TaNb$_{2}$Co$_{2}$Al$_{7}$ [#8], uniaxial [010] strain of +1.5%, laterally clamped / PET-OMat-S (machine-learned potential) / strain energy E$_{s}$ 2.847 meV per atom / applied uniaxial stress (σ > 0 for tension) 3.950 GPa
Co3In2 [P4/mmm] / DFT (PBEsol) / highest spin moment of any atom 1.750 μ_B
BaAg$_{2}$SiSe$_{4}$ [#121] / HSE06 hybrid DFT / calculated band gap E$_{g}$ 1.28 eV; vs lab value: band gap = 1.83 eV (tetragonal)
Al$_{5}$PSb$_{4}$ [#160], (0001) biaxial strain, ε$_{∥}$ = +1.5%, ε$_{⊥}$ = 0 / r2SCAN+rVV10 / conduction-band effective mass 0.17 mₑ
N-niobium pentoxide, (001)-plane biaxial strain: -1% / HSE06 hybrid DFT / unit-cell edge length a 28.37 Å / lattice parameter b 3.747 Å / lattice constant c 17.66 Å / crystallographic density D$_{x}$ 4.576 g/cm^3 / mean nearest-neighbor separation 1.840 Å / minimum distance from O to its nearest neighbors 1.734 Å; vs lab value: unstrained Nb2O5 (phase not stated): density = 4.5 g/cm³
TaTiMoPd [#99], +3% [100]/[001] shear strain / DFT-LDA / electronic density of states near the Fermi level (within about 0.2 eV) 0.771 states/eV per atom / average electron speed at the Fermi level 3.513 10⁵ m/s / strain energy E$_{s}$ 2.855 meV per atom / τ$_{shear}$ 1.922 GPa
Ag$_{2}$NiAl$_{4}$ [#166] / DFT (PBEsol) (remark: without LO-TO splitting) / highest phonon wavenumber at q = 0 (without LO–TO splitting) 293 cm^-1
Na$_{2}$YBiO$_{4}$ [#10] / DFT-LDA (remark: doubtful: it includes the strain energy of another functional's geometry) / E$_{form}$ -2.32 eV per atom
Cs2Rb2Ag2PAs [Pm] / DFT (PBEsol) / calculated minimum vertical band gap 1.004 eV
InCr$_{4}$NiSe$_{8}$ [#216] / PET-OMat-S (machine-learned potential) / atomic volume 21.5 Å³/atom
Sc2Se3 [Fddd] / MACE-MPA-0 (machine-learned potential) / atomic volume 24.6 Å³/atom
ScIr$_{2}$Cd [#225] / DFT (PBEsol) / lowest zone-center optical phonon frequency (negative if imaginary) 116.4 cm^-1
VZrCN [#160], uniaxial [0001] strain of +0.5% / r2SCAN meta-GGA / unit-cell edge length a 3.115 Å / lattice constant c 15.24 Å / crystallographic density D$_{x}$ 6.538 g/cm^3 / mean nearest-neighbor separation 2.163 Å / minimum distance from V to its nearest neighbors 2.106 Å / distance from V to its farthest first-shell neighbor 2.177 Å
Sr$_{2}$Ca$_{2}$Sb$_{2}$S [#139] / MS-PBEl / atomic volume 34.1 Å³/atom
BaLuCuFeO$_{5}$ [#99] / r2SCAN meta-GGA (remark: not the ground state) / magnetic moment 0.54 Bohr magnetons per atom
ScRh4In3 [R-3m] / DFT (PBEsol) (remark: doubtful: the average over energy may be far from the value at the Fermi level itself, and can even change the other way) / electronic density of states near the Fermi level (within about 0.2 eV) 0.517 states/eV per atom